Task: estimate the RPBE ΔSCF on r²SCAN+rVV10 geometries result for a C atom (in C5H5; bonded to H and 2 C, and to Mo of the surface) of the adsorbed product of the step CoCp2 → Co(C5H5)* + C5H5* on bare Mo(110) (coverage 0.89 per nm²) (remark: its lab check passed, but had no case like this; the product may have lower forms).
Answer: binding energy of the C 1s photoemission line (zero at the Fermi level, calibrated using one measured line) 284.07 eV

Q: What does HSE06 on r²SCAN+rVV10 geometries give for antipolar orthorhombic (Pbca) Hf0.5Zr0.5O2 with Se on 1.56% of the anion sites (cell and ions relaxed to zero stress, single Hf16Zr16O63Se SQS cell) (remark: not checked against measurements)?
A: The calculated bandgap energy (counting any defect levels) is 4.20 eV.